(1 1 0) Cu<sub>16</sub>MgCd<sub>7</sub>Si<sub>8</sub>S<sub>32</sub> surface (Cm) by r²SCAN → surface energy 0.34 J/m2
Ca<sub>3</sub>MgO<sub>4</sub> (Cmmm) by r²SCAN → magnetic moment 0.00 μB/atom
TbBiO2Cl2 (P4/nmm) by r²SCAN+rVV10 → formation energy -2.52 eV/atom
Ga<sub>4</sub>GeSb<sub>2</sub>Se (I-42m) by r²SCAN → volume 26.3 Å³/atom
B1 HfN by r²SCANh → density 13.85 g/cm³, energy above competing phases 53 meV/atom [lab value: density 14 g/cm³ (theoretical density)]
Ca<sub>2</sub>Zn<sub>6</sub>Ge<sub>3</sub> (P-62m) by r²SCAN → bulk modulus 68 GPa
Ba2V2O5 (P4/mmm) by r²SCAN → formation energy -2.77 eV/atom
Ti2InN (P63/mmc), interstitial He by r²SCAN → change of the cell's net moment with one He atom added 0.32 μB
TiV<sub>2</sub>C<sub>3</sub> (Immm) by r²SCAN → density 5.54 g/cm³, cohesive energy 6.83 eV/atom, states at Fermi level 0.411 per eV per atom
RuZn<sub>15</sub>Sn<sub>16</sub>Sb<sub>32</sub> (P-4) by GGA-PBEsol → volume 31.0 Å³/atom
HgCd4Te5 (I-4m2) by r²SCAN+rVV10 → shear modulus 14 GPa, Young's modulus 37 GPa
Ag8RhV7F48 (R-3) by r²SCANh → density 4.11 g/cm³, energy above competing phases 4 meV/atom
(1 0 0) SrPo surface (Fm-3m) by r²SCAN → surface energy 0.31 J/m2
(3 1 0) Co<sub>3</sub>PbSn<sub>5</sub> surface (C2/m) by r²SCAN → surface energy 0.89 J/m2
YZrGa<sub>3</sub> (Cmcm), face: (0 1 0) by r²SCAN → surface energy of the lowest termination of (010) 1.05 J/m², work function of the lowest termination of (010) 2.68 eV
SrLaCuSe<sub>3</sub> (Pnma) by r²SCAN → bulk modulus 57 GPa